Calculated properties

Within r2SCAN+rVV10, NaCl-type scandium monoselenide is found to have an average surface energy γ_avg of the Wulff particle of 0.618 J m⁻², a surface area fraction of the dominant form on the equilibrium crystal shape of 100 %, a flatness of the minimum-surface-energy crystal shape of 1, an elongation ratio of the Wulff shape of 1, a sphericity of the Wulff shape of 0.81 and a ΔEf (5 nm particle) of -1.718 eV per atom.
Within r²SCAN, HfPtAl (space group Pnma) is found to have an average surface energy γ_avg of the Wulff particle of 1.887 J m⁻², a surface area fraction of the dominant form on the equilibrium crystal shape of 33 %, a flatness of the minimum-surface-energy crystal shape of 1.06, an elongation ratio of the Wulff shape of 1.02, a sphericity of the Wulff shape of 0.95 and a ΔEf (5 nm particle) of -0.837 eV per atom.
TaRh (space group Pmma) was studied in r²SCAN, where its average surface energy γ_avg of the Wulff particle equals 2.39 J m⁻², its flatness of the minimum-surface-energy crystal shape equals 1.01, its elongation ratio of the Wulff shape equals 1.05, its sphericity of the Wulff shape equals 0.95 and its ΔEf (5 nm particle) equals -0.174 eV per atom.
Within r2SCAN+rVV10, Cu2SiTe3 (space group Imm2) is found to have an average surface energy γ_avg of the Wulff particle of 0.499 J m⁻², a surface area fraction of the dominant form on the equilibrium crystal shape of 21 %, a flatness of the minimum-surface-energy crystal shape of 1.05, an elongation ratio of the Wulff shape of 1.04, a sphericity of the Wulff shape of 0.94 and a ΔEf (5 nm particle) of 0.014 eV per atom.
NiAs-type PtSn (space group P63/mmc) was studied in GGA-PBEsol, where its average surface energy γ_avg of the Wulff particle equals 1.229 J m⁻², its surface area fraction of the dominant form on the equilibrium crystal shape equals 43 %, its flatness of the minimum-surface-energy crystal shape equals 1, its elongation ratio of the Wulff shape equals 1.27, its sphericity of the Wulff shape equals 0.95 and its ΔEf (5 nm particle) equals -0.392 eV per atom.
SrSi2O5 (space group P-1) (face: (2 1 1)) was studied in r2SCAN+rVV10 (remark: with most of the surface rearranged), where its average surface energy γ_avg of the Wulff particle equals 1.09 J m⁻², its surface area fraction of the dominant form on the equilibrium crystal shape equals 22 %, its flatness of the minimum-surface-energy crystal shape equals 1.04, its elongation ratio of the Wulff shape equals 1.15, its sphericity of the Wulff shape equals 0.90 and its ΔEf (5 nm particle) equals -3.055 eV per atom.
Within r²SCAN, MnCoGa (space group P-3m1) is found to have an average surface energy γ_avg of the Wulff particle of 1.686 J m⁻², a flatness of the minimum-surface-energy crystal shape of 1.22, an elongation ratio of the Wulff shape of 1, a sphericity of the Wulff shape of 0.94 and a ΔEf (5 nm particle) of -0.060 eV per atom.
TiCuIn (space group P63/mmc) was studied in r²SCAN, where its average surface energy γ_avg of the Wulff particle equals 1.38 J m⁻², its surface area fraction of the dominant form on the equilibrium crystal shape equals 41.1 %, its flatness of the minimum-surface-energy crystal shape equals 1.06, its elongation ratio of the Wulff shape equals 1, its sphericity of the Wulff shape equals 0.96 and its ΔEf (5 nm particle) equals 0.025 eV per atom.
YbAlB4 (space group Pbam) was studied in GGA-PBEsol, where its average surface energy γ_avg of the Wulff particle equals 2.221 J m⁻², its surface area fraction of the dominant form on the equilibrium crystal shape equals 30 %, its flatness of the minimum-surface-energy crystal shape equals 1.23, its elongation ratio of the Wulff shape equals 1.01, its sphericity of the Wulff shape equals 0.91 and its ΔEf (5 nm particle) equals -0.307 eV per atom.
Within r2SCAN+rVV10, NiSnS (space group Pca21) is found to have an average surface energy γ_avg of the Wulff particle of 1.083 J m⁻², a surface area fraction of the dominant form on the equilibrium crystal shape of 29 %, a flatness of the minimum-surface-energy crystal shape of 1.23, an elongation ratio of the Wulff shape of 1, a sphericity of the Wulff shape of 0.93 and a ΔEf (5 nm particle) of -0.310 eV per atom.
Ca4PdCu3 (space group Pm) was studied in r²SCAN, where its average surface energy γ_avg of the Wulff particle equals 0.80 J m⁻², its surface area fraction of the dominant form on the equilibrium crystal shape equals 21 %, its flatness of the minimum-surface-energy crystal shape equals 1.01, its elongation ratio of the Wulff shape equals 1.07, its sphericity of the Wulff shape equals 0.95 and its ΔEf (5 nm particle) equals -0.117 eV per atom.
Within r2SCAN+rVV10, GaAlSb2 (space group P-4m2) is found to have an average surface energy γ_avg of the Wulff particle of 0.749 J m⁻², a surface area fraction of the dominant form on the equilibrium crystal shape of 52 %, a flatness of the minimum-surface-energy crystal shape of 1, an elongation ratio of the Wulff shape of 1.01, a sphericity of the Wulff shape of 0.95 and a ΔEf (5 nm particle) of -0.047 eV per atom.
Within r2SCAN+rVV10, InSiS3 (space group R-3) is found to have an average surface energy γ_avg of the Wulff particle of 0.31 J m⁻², a surface area fraction of the dominant form on the equilibrium crystal shape of 61 %, a flatness of the minimum-surface-energy crystal shape of 3.94, an elongation ratio of the Wulff shape of 1, a sphericity of the Wulff shape of 0.70 and a ΔEf (5 nm particle) of -0.667 eV per atom.
Within r2SCAN+rVV10, In3Se2S2 (space group C2/m) is found to have an average surface energy γ_avg of the Wulff particle of 0.41 J m⁻², a surface area fraction of the dominant form on the equilibrium crystal shape of 29 %, a flatness of the minimum-surface-energy crystal shape of 1.351, an elongation ratio of the Wulff shape of 1.02, a sphericity of the Wulff shape of 0.89 and a ΔEf (5 nm particle) of -0.601 eV per atom.
MgMnTe2 (space group Pna21) was studied in r2SCAN+rVV10, where its average surface energy γ_avg of the Wulff particle equals 0.50 J m⁻², its surface area fraction of the dominant form on the equilibrium crystal shape equals 22 %, its flatness of the minimum-surface-energy crystal shape equals 1.03 and its ΔEf (5 nm particle) equals -0.649 eV per atom.
Within r2SCAN+rVV10, Rb2Pb2Te3 (space group Pnma) is found to have an average surface energy γ_avg of the Wulff particle of 0.28 J m⁻², a flatness of the minimum-surface-energy crystal shape of 1.101, an elongation ratio of the Wulff shape of 1.09, a sphericity of the Wulff shape of 0.92 and a ΔEf (5 nm particle) of -0.694 eV per atom.